Simulation summary

Sc2Mg2AgAu2Zn (space group P-4m2, no. 115)
functional: r2SCAN meta-GGA
electrons per atom (filled shells, Sc 3d): 2.2
band centre from the Fermi level (filled shells, Sc 3d): -1.97 eV
electrons per atom (filled shells, Ag 4d): 9.8
band centre from the Fermi level (filled shells, Ag 4d): -5.38 eV
electrons per atom (filled shells, Au 5d): 9.7
band centre from the Fermi level (filled shells, Au 5d): -5.10 eV

CaLaIrCu (space group Amm2)
functional: r2SCAN meta-GGA
states at Fermi level with spin-orbit coupling: 0.56 per eV per atom
cohesive energy with spin-orbit coupling: 4.49 eV/atom

Ta6Mo5Zn (space group Immm)
functional: r2SCAN meta-GGA
absorption of a small sphere in water (400 to 700 nm): 11 μm²/μm³
absorption of a small sphere in water (700 to 1350 nm): 3.9 μm²/μm³

Ac2H4Se (space group R-3m, no. 166)
functional: HSE06 hybrid DFT
theoretical least direct gap: 3.55 eV
theoretical band gap with spin-orbit coupling: 3.55 eV
theoretical least direct gap with spin-orbit coupling: 3.55 eV

Li2(OH)Cl (lithium hydroxide chloride) (space group Pnma, no. 62)
functional: HSE06 hybrid DFT
theoretical least direct gap: 6.89 eV
theoretical band gap with spin-orbit coupling: 6.89 eV

C6H5NO5S (space group P-1, no. 2)
functional: r2SCAN+rVV10
nearest neighbours (H–O): 1.00 Å
nearest neighbours (H–N): 1.03 Å
nearest neighbours (C–H): 1.08 Å
nearest neighbours (C–O): 1.21 Å
nearest neighbours (C–N): 1.34 Å
nearest neighbours (C–C): 1.38 Å

ordered MgTe0.5S0.5 (space group I-42d, no. 122)
functional: r2SCAN+rVV10
distance to the next valence band: 0.10 eV

MnCu2Zn (space group Fm-3m, no. 225)
functional: r2SCAN meta-GGA
wavelength (dip in reflectance): 440 nm
reflectance (dip in reflectance): 31 %

TaNbZn (space group Cmmm, no. 65)
functional: r2SCAN meta-GGA
interband ε2 (0.5 eV): 96
interband ε2 (0.75 eV): 57
interband ε2 (1 eV): 38
interband ε2 (1.25 eV): 31
interband ε2 (1.5 eV): 28
interband ε2 (2 eV): 27

Ba3La2PuTe6 (space group C2/m)
functional: r2SCAN+rVV10
resistivity times mean free path along worst axis: 35.1 ×10⁻¹⁶ Ω m²
spin polarisation of current: -10 %

Y3Rh3InSn2 (space group Amm2)
functional: r2SCAN meta-GGA
electrons per atom (filled shells, Y 4d): 2.0
band centre from the Fermi level (filled shells, Y 4d): -2.36 eV
electrons per atom (filled shells, Rh 4d): 8.5
band centre from the Fermi level (filled shells, Rh 4d): -2.29 eV
electrons per atom (filled shells, In 5s): 1.1
band centre from the Fermi level (filled shells, In 5s): -5.92 eV

Sc3ON2 (space group Immm, no. 71)
functional: r2SCAN meta-GGA
interband ε2 (0.5 eV): 5.7
interband ε2 (0.75 eV): 1.7
interband ε2 (1 eV): 1.0
interband ε2 (1.25 eV): 0.62
interband ε2 (1.5 eV): 0.43
interband ε2 (2 eV): 0.34

Ba3Nb2O5S2 (space group I4/mmm, no. 139)
functional: r2SCAN meta-GGA
elastic constant (C11): 226 GPa
elastic constant (C12): 105 GPa
elastic constant (C13): 36.5 GPa
elastic constant (C33): 147 GPa
elastic constant (C44): 38.5 GPa
elastic constant (C66): 102 GPa

Ba2SrHf2O7 (space group I4/mmm, no. 139)
functional: r2SCAN meta-GGA
elastic constant (C11): 287 GPa
elastic constant (C12): 67.6 GPa
elastic constant (C13): 70.2 GPa
elastic constant (C33): 234 GPa
elastic constant (C44): 55.3 GPa
elastic constant (C66): 76.7 GPa

WCo2Ni (space group I4/mmm, no. 139)
functional: r2SCAN meta-GGA
nearest neighbours (Co–Ni): 2.53 Å
nearest neighbours (W–Co): 2.53 Å

Ti6O11(OH)2 (hydrogen hexatitanate) (space group C2/m, no. 12)
functional: r2SCAN meta-GGA
shear modulus: 39.8 GPa
Young's modulus: 105 GPa
Poisson ratio: 0.31
density: 3.25 g/cm³
hydrostatic bulk modulus: 77.7 GPa
universal anisotropy index: 3.1